When Hf₄GeC₂As [P6̄m2] is calculated with DFT (r2SCAN), the elastic stiffness C11 is 293 GPa, the elastic stiffness C12 is 86.2 GPa, the elastic stiffness C13 is 119 GPa, the elastic stiffness C33 is 310 GPa and the elastic stiffness C44 is 128 GPa.